Formula & Space group & Case & Functional & Remark & Substitution energy [eV] \\
\hline
BiGaO$_3$ & Pmc2$_1$, no. 26 & Ge$_\text{Bi}$, site fraction 1/6 & SevenNet-0 (machine-learned potential) & - & 0.38 \\
MgHf4Se8 & R-3m & W substituting for Hf (site 1 of 2), 1 in 8 & optPBE-vdW & doubtful: it includes the strain energy of another functional's geometry & 3.55 \\